DFT results

LAK on r2SCAN geometries predicts that an In atom (neighbours O at 2.12, 2.16, 2.17, 2.25, 2.38 and 2.39 Å; nearest metal Zn at 3.20 Å; 4.92 Å from the defect) at an O vacancy (charge +1; the missing O was bonded to 1 Ga and 3 Zn; nearest metals Zn at 1.8 Å, Zn at 1.9 Å, Zn at 2.6 Å, Ga at 3.0 Å and In at 3.4 Å) in InGaZnO4 (amorphous) (remark: not checked against measurements; a learned potential made the glass; the isotropic part lacks core polarization; this form is never the stable one in HSE06) has an isotropic ¹¹⁵In hyperfine coupling of 45.3 MHz, a principal ¹¹⁵In hyperfine value (smallest in size) of 44.8 MHz, a principal ¹¹⁵In hyperfine value (middle in size) of 45.0 MHz and a principal ¹¹⁵In hyperfine value (largest in size) of 46.0 MHz.